Simulation summary

formula	symmetry	method	remark	result
MgY3C	Pm-3m	GGA-PBEsol	doubtful: two programs disagree under PBEsol	electron-phonon coupling strength λ 1.366
Ru2RhCo	P2/m	r²SCAN	-	electron-phonon coupling strength λ 0.525; electron MFP at room temperature 5.216 nm